At the DFT (r2SCAN) level, the Cu2Si2Tb(101) surface (space group I4/mmm, tetragonal) shows a work function Φ of 3.1 eV.